Computed values

At the DFT-LDA level, Ir<sub>3</sub>Rh<sub>3</sub>Al<sub>8</sub> (Pm, No. 6) (remark: doubtful: it includes the strain energy of another functional's geometry) shows a mixing energy relative to Ir<sub>3</sub>Al<sub>4</sub> and Rh<sub>3</sub>Al<sub>4</sub> in the R-3m structure of 10.87 meV atom⁻¹.